DFT results

crystal, space group, case, method, remark, N(E) within ~0.4 eV of EF [states/eV per atom]
Ta2NbMoSe8, Imm2, "phosphorus incorporated on the selenium sublattice (PSe) (site 4 of 4), 1 in 16", HSE06+D3(BJ), "doubtful: the cells may differ in a second way, such as a distortion that only some of them made, so their differences needn't come from the stated change", 0.353